First-principles data

| compound | system | method | remark | energy cost of removal at the easiest site found, with any ligands abstracted from the surface [eV] |
|---|---|---|---|---|
| Si(110) with a full top-site H termination (one H per top Si atom) after adsorbing 4.8 HF per nm² | removal of one surface atom as SiF4(g), surface area of 1.25 nm² per cell | HSE06//r²SCAN+rVV10 | not checked against measurements; a rebuilt layer, which a real surface needn't reach; an upper bound | 1.97 |
| Al(100) slab, initially bare, with F surface coverage of 12.6 atoms per square nanometre | removal of one surface atom as Al(g), surface area of 1.27 nm² per cell | rev-vdW-DF2//r²SCAN+rVV10 | not checked against measurements; a rebuilt layer, which a real surface needn't reach; an upper bound | 3.80 |
| initially bare Cu(110), after adsorbing 22.3 F per nm² | removal of one surface atom as Cu(g), 0.72 nm² cell | r²SCAN+rVV10 | not checked against measurements; a rebuilt layer, which a real surface needn't reach; an upper bound | 4.22 |
| HF/hydroxylated m-HfO₂(001), θ(HF) = 5.7 nm⁻², bridging OH before adsorption 7.6 nm⁻² | removal of one surface atom as HfF4(g), surface area of 1.05 nm² per cell | rev-vdW-DF2//r²SCAN+rVV10 | not checked against measurements; a rebuilt layer, which a real surface needn't reach; an upper bound | 6.13 |
| initially bare Si0.5Ge0.5(100), with buckled dimers (p(2×2)), after adsorbing 9.8 Br per nm² | removal of one surface atom as GeBr4(g), surface area of 1.23 nm² per cell | HSE06//r²SCAN+rVV10 | not checked against measurements; a rebuilt layer, which a real surface needn't reach; an upper bound; one random arrangement of the alloy | 1.38 |